First-principles data

Crystal, Space group, Case, Method, Remark, Result
Ni2PdSn, P63/mmc, -, DFT-r2SCAN, -, heat of formation -0.10 eV/atom
MgRhZr, P4/nmm, -, DFT (LDA), -, density of states within about 0.2 eV of the Fermi energy 0.549 states/eV per atom
Mg5S2Te4Zn, P3m1, -, DFT-HSE06, -, calculated band-gap energy 2.50 eV
CuKLi2O2, I4/mmm, -, DFT-PBEsol, -, C11 72.42 GPa; C12 50.56 GPa; C13 40.42 GPa; C33 65.28 GPa; C44 -0.57 GPa
C6Si5Sn, Pmm2, -, DFT-r2SCAN, -, a 3.152 angstrom; b lattice parameter 9.504 angstrom; cell parameter along the c axis 4.465 angstrom; volumetric mass density 4.111 g/cc; mean nearest-neighbour distance 1.904 angstrom
IrCu3, Pmmm, -, WC, -, density of states within about 0.2 eV of the Fermi energy 0.699 states/eV per atom; average Fermi velocity 4.516 10⁵ m/s
BPbTi3, Pm-3m, -, DFT-r2SCAN, without LO-TO splitting, highest phonon wavenumber at q = 0 (without LO–TO splitting) 650 cm-1
Ca2Ge4As3P, Pm, -, rVV10, -, Voigt–Reuss–Hill shear modulus 32.03 GPa; Hill-averaged Young's modulus 77.62 GPa; maximum phonon frequency at Γ (simulation cell) 261.6 cm-1; energy relative to the composition-weighted average of CaGe2P2 and CaGe2As2 in their R-3m forms 3.134 meV atom⁻¹; polycrystalline Poisson's ratio ν (Hill average) 0.212
Pb2SeSn2Te3, R3m, -0.5% equibiaxial strain in (0001), DFT-r2SCAN, -, strain energy per atom 0.131 meV atom⁻¹; mean in-plane stress σ_∥ (positive = tensile) -0.207 GPa
MgHgBeS3, Imm2, -3% biaxial strain in the (001) plane, HSEsol+SOC, -, mean atomic volume 19.5 Å³/atom
Mo3Rh, Pm-3n, -, DFT-r2SCAN, -, volumetric mass density 10.63 g/cc; mean nearest-neighbour distance 2.554 angstrom; a 4.961 angstrom; average distance from the Mo site to its 14 nearest neighbors 2.883 angstrom
AsBiSr2Zn, P21/m, -, DFT-HSE06, -, calculated minimum direct band gap 0.665 eV
Zr4AgGa, I422, -, r2SCAN+SOC, doubtful: it includes the strain energy of another functional's geometry, heat of formation -0.24 eV/atom
Cd3HgSe2Te2, Amm2, -, DFT-r2SCAN, -, "lowest zone-centre optic mode frequency (negative when imaginary) 21.35 cm-1; mean phonon thermal conductivity κ_ph at a temperature of 300 K 1.449 W m-1 K-1; mean phonon thermal conductivity κ_ph at room temperature, excluding phonon-isotope scattering 1.458 W m-1 K-1"
CuInSn, P42/mmc, -, HISS+SOC, -, mean atomic volume 21.4 Å³/atom
tungsten digermanide, I4/mmm, -, DFT-r2SCAN, -, lowest zone-centre optic mode frequency (negative when imaginary) 168.0 cm-1